DFT results

Formula & Case & Theory & Remark & Result \\
\hline
the gas-phase dissociative ionization e⁻ + Zr(OMe)4(OH2) → Zr(OMe)4 + H2O⁺ + 2 e⁻ & - & B2GP-PLYP-D3(BJ)//ωB97X-D3(BJ) & not checked against measurements & thermochemical reaction threshold ΔE(0 K) 12.85 eV \\
perovskite SrTiO3 with 5 Ca for Sr in 8 formula units & one quasi-random cell, stress-free, space group Pm, pseudocubic axes a ≤ b ≤ c, single domain at 0 K and fixed strain & PBEsol & the same calculation in r2SCAN+rVV10 missed its lab check; the perovskite cell's tilts and polarity may come from its cation order; the cell is polar, so this may be a frozen ferroelectric's response; omits the quantum motion that keeps real SrTiO3 non-polar & lowest principal static k-value 110; principal static dielectric constant ε$_2$ (ε$_1$ ≤ ε$_2$ ≤ ε$_3$) 177; largest principal static dielectric constant 460 \\
HfCl$_4$ on α-cristobalite SiO$_2$ (101) with 4.9 CH$_3$ groups bonded to Si per square nanometre & intact molecule, surface coverage 0.61 nm^-2 & RPBE-D3//r²SCAN+rVV10 & not checked against measurements & E$_{slab}$+ads − E$_{slab}$ − E$_{ads}$,free -0.36 eV \\
bare Ru(0001) slab & tetrakis(dimethylamido)hafnium adsorbed on a full inhibitor layer of benzotriazole (bound by benzotriazole → C6H5N3*; 1.9 per nm²), less one molecule per cell,, 10 Pa gas pressure, 1.57 nm² cell & transition-state theory on rev-vdW-DF2//r²SCAN+rVV10 & not checked against measurements; with estimated vibrations & log10 θ$_{mol}$,eq (fractional, non-reactive) at 250 °C -0.2 \\
Cl-terminated Ge(001)-(2×1) except at the reaction site & reaction BH3(g) → BH2* + H* (dissociative adsorption) at the two atoms of one dimer (bare Ge and bare Ge), slab model with a 2.56 nm² lateral cell & transition-state theory on RPBE//r²SCAN+rVV10 & r2SCAN+rVV10 missed its lab check on barriers & log10 of the surface reaction rate constant in s⁻¹, starting from the adsorbed state, at 300 °C 11.5; log10 of the surface reaction rate constant in s⁻¹, starting from the adsorbed state, at 400 °C 11.8; log10 of the surface reaction rate constant in s⁻¹, starting from the adsorbed state, at 500 °C 11.9 \\
Si(100)-(2×1):F with one F per dimer atom & etch step (*Ge)(*Si)SiF2 + HF(g) → (*Ge)SiF3 + *SiH (HF breaking the Si-Si back bond; once the site has reacted with 1 F2; Ge in place of one of the site's Si neighbours), simulation box with 1.18 nm² in-plane area & transition-state theory on HSE06-D3(BJ)//r²SCAN+rVV10 with a CCSD(T) cluster correction & r2SCAN+rVV10 missed its lab check on barriers & log10 reaction rate (s⁻¹ per free site, from gas, 1 Torr, 25 °C) -21.1; log10 reaction rate (s⁻¹ per free site, from gas, 1 Torr, 250 °C) -10.8; log10 reaction rate (s⁻¹ per free site, from gas, 1 Torr, 600 °C) -5.3; log10 k (k in s⁻¹, reaction from the adsorbed state, 25 °C) -14.9; log10 k (k in s⁻¹, reaction from the adsorbed state, 250 °C) -3.2 \\
aqueous-phase reaction H$_2$O + Si(NH$_2$)$_3$(NHSi(NH$_2$)$_3$) → Si(NH$_2$)$_4$ + Si(OH)(NH$_2$)$_3$ & undissociated solutes at 1 mol L⁻¹ in pure water, no explicit solvent molecules & ωB97M-V/SMD//B3LYP-D4 & checked against only a few measurements & reaction free energy at 25 °C -43.6 kJ/mol; E$_{el}$(products) − E$_{el}$(reactants) -26.8 kJ/mol \\
amorphous In-Ga-Zn-O (In:Ga:Zn = 2:1:3) & O atom (of a hydroxyl; neighbours Zn at 2.03 Å (which has 3 O), Zn at 2.08 Å (5 O), Zn at 2.09 Å (4 O), Zn at 2.20 Å (5 O); H at 1.059 Å; 1.06 Å from the defect) at interstitial H (charge -1; as a hydroxyl; nearest metals Zn at 2.3 Å, Zn at 2.4 Å, Zn at 2.5 Å, In at 2.5 Å and Zn at 2.7 Å) & LAK ΔSCF on r²SCAN geometries & a learned potential made the glass; it may ionize in a larger cell; metals trap two of the electrons, and in HSE06 such forms are almost never as stable as charge +1; includes a lasting rearrangement of the glass; without the cell's charged background, about 0.2 eV higher per unit of positive charge & E$_B$(O 1s) − ⟨E$_B$(O 1s, defect-free film)⟩ -0.04 eV \\